{"compound": "MgNiCuSn", "space_group": "#216", "method": "BEEF-vdW", "C44 [GPa]": 64.14, "Hill-averaged Poisson ratio": 0.327, "longitudinal acoustic velocity (polycrystalline average) [km s⁻¹]": 4.448, "transverse elastic wave velocity in the polycrystal [km s⁻¹]": 2.256, "θD^el [K]": 300.4}
{"compound": "BaAg4Sb2", "space_group": "R-3m", "method": "MACE-MPA-0 (machine-learned potential)", "C44 [GPa]": 7.50, "Hill-averaged Poisson ratio": 0.402, "longitudinal acoustic velocity (polycrystalline average) [km s⁻¹]": 2.765, "transverse elastic wave velocity in the polycrystal [km s⁻¹]": 1.118, "θD^el [K]": 128.7}
{"compound": "Ca4As2HBr", "space_group": "#166", "method": "PET-OMAD-S (machine-learned potential)", "C44 [GPa]": 21.40, "Hill-averaged Poisson ratio": 0.273, "longitudinal acoustic velocity (polycrystalline average) [km s⁻¹]": 3.959, "transverse elastic wave velocity in the polycrystal [km s⁻¹]": 2.214, "θD^el [K]": 252.1}
{"compound": "PbGe13", "space_group": "I-4m2", "method": "PET-OMat-S (machine-learned potential)", "C44 [GPa]": 43.08, "Hill-averaged Poisson ratio": 0.230, "longitudinal acoustic velocity (polycrystalline average) [km s⁻¹]": 4.249, "transverse elastic wave velocity in the polycrystal [km s⁻¹]": 2.517, "θD^el [K]": 282.9}
{"compound": "K3Ta2NbO9", "space_group": "#164", "method": "MACE-MPA-0 (machine-learned potential)", "C44 [GPa]": 126.6, "Hill-averaged Poisson ratio": 0.235, "longitudinal acoustic velocity (polycrystalline average) [km s⁻¹]": 7.234, "transverse elastic wave velocity in the polycrystal [km s⁻¹]": 4.256, "θD^el [K]": 594.6}
{"compound": "Sr2ScSbO6", "space_group": "#148", "method": "SevenNet-0+D3(BJ) (machine-learned potential)", "C44 [GPa]": 36.18, "Hill-averaged Poisson ratio": 0.415, "longitudinal acoustic velocity (polycrystalline average) [km s⁻¹]": 5.762, "transverse elastic wave velocity in the polycrystal [km s⁻¹]": 2.194, "θD^el [K]": 313.9}
{"compound": "MgCd3Zn2Se6", "space_group": "#156", "method": "PET-MAD-S 1.6 (machine-learned potential)", "C44 [GPa]": 15.60, "Hill-averaged Poisson ratio": 0.338, "longitudinal acoustic velocity (polycrystalline average) [km s⁻¹]": 3.865, "transverse elastic wave velocity in the polycrystal [km s⁻¹]": 1.911, "θD^el [K]": 214.6}
{"compound": "RuCuAl4", "space_group": "R-3m", "method": "PET-MAD-S 1.6 (machine-learned potential)", "C44 [GPa]": 39.07, "Hill-averaged Poisson ratio": 0.333, "longitudinal acoustic velocity (polycrystalline average) [km s⁻¹]": 6.080, "transverse elastic wave velocity in the polycrystal [km s⁻¹]": 3.045, "θD^el [K]": 400.6}